RPBE//rev-vdW-DF2 predicts that Ti(CH3CH(CH3)O)4 adsorbed on Si-terminated C54-TiSi2(111) precovered with 8.8 Si per nm² (1.82 nm² cell) (remark: the same calculation in rev-vdW-DF2 missed its lab check on clean surfaces; the search may have missed a lower arrangement of the layer) has an Ead (negative = bound) of 0.21 eV.
HSE06 ΔSCF on r2SCAN+rVV10 geometries predicts that a C atom (bonded to H, O and C, and to N of the surface) of intact adsorbed MeCHO on amorphous Si3N4 with 4.3 NH2 and 4.3 NH per nm² (coverage 0.86 per nm²) (remark: its lab check passed, but had no case like this; one small patch, and a learned potential made the glass; the surface is metastable, as it has a lower form; at best metastable, as a reacted form is lower) has a C 1s core-level binding energy (CLBE, from the surface's pre-adsorption vacuum level, aligned to one measured peak) of 291.18 eV.
PBE0-D3(BJ)//ωB97X-D3(BJ) gives dissociative electron attachment to gas-phase InBrI yielding I⁻ and InBr (remark: not checked against measurements) a thermochemical reaction threshold ΔE(0 K) of -1.95 eV.
r2SCAN+rVV10 predicts that t-ZrO2:Y (P42/nmc) with 6.25% Y on the cation sublattice and 1.56% charge-compensating V_O on the O sublattice (on a (111) polar-phase template at +2% epitaxial strain, in its own energetically favored orientation, one Zr30Y2O63 quasirandom configuration) (remark: the tetragonal cell is distorted, and is tetragonal only on average) has a volume/cation of 34.48 Å3 and a σ∥ (mean in-plane stress, tensile positive) of 3.4 GPa.